Computed values

[DFT (LDA)] full-Heusler Co₂FeGa: density of states within about 0.2 eV of the Fermi energy = 0.485 states/eV per atom, mean Fermi velocity ⟨v_F⟩ = 3.927 10⁵ m/s, spin polarization ratio near the Fermi energy = -7.75 %, maximum local spin moment = 2.593 μB
[DFT-r2SCAN] Al₅Y₄Zn (space group Amm2, No. 38), -0.5% uniaxial strain along [100]: density of states within about 0.2 eV of the Fermi energy = 0.716 states/eV per atom, elastic strain energy = 0.217 meV per atom, axial stress under uniaxial loading (tensile positive) = -0.631 GPa
[DFT-PBEsol] Bi₂Cd (space group P3̄m1, No. 164): density of states within about 0.2 eV of the Fermi energy = 0.465 states/eV per atom, mean Fermi velocity ⟨v_F⟩ = 7.664 10⁵ m/s
[DFT-r2SCAN] hexagonal Sb2Te (space group P-3m1), +4.5% shear strain between [11-20] and [1-100]: density of states within about 0.2 eV of the Fermi energy = 0.091 states/eV per atom
[OFR2] AgCrPd₂ (space group P4/mmm, No. 123), at 16 GPa: density of states within about 0.2 eV of the Fermi energy = 0.652 states/eV per atom, mean Fermi velocity ⟨v_F⟩ = 3.637 10⁵ m/s, spin polarization ratio near the Fermi energy = 68.54 %, maximum local spin moment = 3.260 μB
[LAK] Al₅Pt₃Ti (space group Imm2, No. 44), +3% uniaxial strain along [100]: density of states within about 0.2 eV of the Fermi energy = 0.515 states/eV per atom
[DFT-PBEsol] ThCr2Si2-type As₂BaRu₂, on the lattice of BaMn2As2: density of states within about 0.2 eV of the Fermi energy = 0.480 states/eV per atom
[DFT-HSE06] La4Os4AlGa (space group C2): density of states within about 0.2 eV of the Fermi energy = 0.655 states/eV per atom
[BEEF-vdW] Au4TeSe5 (space group I4/m), on the lattice of Ag4TeSe5: density of states within about 0.2 eV of the Fermi energy = 0.460 states/eV per atom
[DFT-r2SCAN] IrLa₃Ni₂Pb₃ (space group P6̄2m, No. 189), -2.25% biaxial strain in the (0001) plane: density of states within about 0.2 eV of the Fermi energy = 0.464 states/eV per atom, elastic strain energy = 9.741 meV per atom, average in-plane stress (σ_xx + σ_yy)/2 (tensile > 0) = -2.995 GPa
[DFT (LDA)] Cu₃Ta₂ (space group I4/mmm, No. 139): density of states within about 0.2 eV of the Fermi energy = 0.827 states/eV per atom
[rMS-RPBEl] ordered Sn₀.₅Ge₀.₅AuP₂ (space group I4̄2m, No. 121): density of states within about 0.2 eV of the Fermi energy = 0.372 states/eV per atom
[HSEsol] CoHf₅Os₄ (space group P4/mmm, No. 123), -1.5% biaxial strain in the (001) plane (remark: doubtful): density of states within about 0.2 eV of the Fermi energy = 0.222 states/eV per atom
[DFT-PBEsol] Au₆LaSi₂ (space group P4/mmm, No. 123), +0.8% biaxial strain in the (001) plane: density of states within about 0.2 eV of the Fermi energy = 0.370 states/eV per atom, elastic strain energy = 0.550 meV per atom, average in-plane stress (σ_xx + σ_yy)/2 (tensile > 0) = 0.349 GPa
[AM05] Rh5Ni (space group Cmmm): density of states within about 0.2 eV of the Fermi energy = 1.735 states/eV per atom
[DFT-PBEsol] CoSiW (space group F4̄3m, No. 216): density of states within about 0.2 eV of the Fermi energy = 1.389 states/eV per atom, mean Fermi velocity ⟨v_F⟩ = 2.255 10⁵ m/s
[r2SCAN+rVV10] C₃GeHf₅Ta (space group P3m1, No. 156): density of states within about 0.2 eV of the Fermi energy = 0.441 states/eV per atom
[HSE12] Ag8Co (space group I4/mmm) (remark: not the ground state): density of states within about 0.2 eV of the Fermi energy = 0.226 states/eV per atom, spin polarization ratio near the Fermi energy = -4.71 %, maximum local spin moment = 2.062 μB
[OFR2] ordered Hf₀.₂Zr₀.₈Zn (space group P4/mmm, No. 123): density of states within about 0.2 eV of the Fermi energy = 0.277 states/eV per atom
[r2SCAN+rVV10] CMo₂N₃Nb₂ (space group P3m1, No. 156): density of states within about 0.2 eV of the Fermi energy = 0.364 states/eV per atom
[TM] Ag₃Cr (space group Pm3̄m, No. 221): density of states within about 0.2 eV of the Fermi energy = 0.337 states/eV per atom, mean Fermi velocity ⟨v_F⟩ = 7.357 10⁵ m/s, spin polarization ratio near the Fermi energy = -20.95 %, maximum local spin moment = 3.891 μB
[HSEsol+SOC] Al₄Cu₃GeLa₂ (space group P4̄m2, No. 115): density of states within about 0.2 eV of the Fermi energy = 0.317 states/eV per atom
[DFT (LDA)] Hf3ZrO2Te2 (space group P3m1): density of states within about 0.2 eV of the Fermi energy = 0.583 states/eV per atom
[N12] YIrAl (space group P-62m), on the lattice of UIrAl: density of states within about 0.2 eV of the Fermi energy = 0.776 states/eV per atom
[DFT-HSE06] Al₄CuIr₅ (space group P4/mmm, No. 123), -1.5% biaxial strain in the (001) plane: density of states within about 0.2 eV of the Fermi energy = 0.152 states/eV per atom
[DFT-HSE06] K4Au4SnGe (space group C2), on the lattice of K4Au4SnPb: density of states within about 0.2 eV of the Fermi energy = 0.193 states/eV per atom
[SCAN] 4H-metallic silver (space group P6₃/mmc, No. 194), +4.5% shear strain between [1-100] and [11-20]: density of states within about 0.2 eV of the Fermi energy = 0.266 states/eV per atom, mean Fermi velocity ⟨v_F⟩ = 14.33 10⁵ m/s
[DFT-r2SCAN] MoPSb (space group Cmc21), -1.6% biaxial strain in the (100) plane: density of states within about 0.2 eV of the Fermi energy = 0.208 states/eV per atom, elastic strain energy = 8.666 meV per atom, average in-plane stress (σ_xx + σ_yy)/2 (tensile > 0) = -4.843 GPa
[DFT-r2SCAN] FeIr6Cu (space group P4/mmm), -3.6% uniaxial strain along [110]: density of states within about 0.2 eV of the Fermi energy = 0.993 states/eV per atom, spin polarization ratio near the Fermi energy = 2.95 %, maximum local spin moment = 3.195 μB, elastic strain energy = 23.96 meV per atom, axial stress under uniaxial loading (tensile positive) = -16.14 GPa
[DFT-PBEsol] CdCl₆Os (space group R3̄, No. 148): density of states within about 0.2 eV of the Fermi energy = 0.531 states/eV per atom, spin polarization ratio near the Fermi energy = -87.77 %, maximum local spin moment = 1.039 μB
[DFT-PBEsol] HgPbS₂ (space group C2/m, No. 12): density of states within about 0.2 eV of the Fermi energy = 0.104 states/eV per atom
[DFT-r2SCAN] FeMn₃Ni₃ (space group R3m, No. 160), +0.8% uniaxial strain along [0001]: density of states within about 0.2 eV of the Fermi energy = 1.478 states/eV per atom, elastic strain energy = 0.955 meV per atom, axial stress under uniaxial loading (tensile positive) = 3.529 GPa